DFT results

According to r²SCAN+rVV10, Cs9AlO4 (I4/mcm) has a log moment slope with log volume of -0.19 and a hydrostatic bulk modulus of 3.8 GPa. According to r²SCAN+rVV10, intermetallic LaCo (No. 166) has a log moment slope with log volume of 0.25 and a hydrostatic bulk modulus of 42.4 GPa. According to DFT-r2SCAN, EuPdGe3 (I4mm) has a log moment slope with log volume of 0.03 and a hydrostatic bulk modulus of 85.9 GPa. At the r²SCAN+U level, the barium iron palladium oxide Ba3Fe2PdO9 (No. 164) shows a log moment slope with log volume of 0.73 and a hydrostatic bulk modulus of 140 GPa.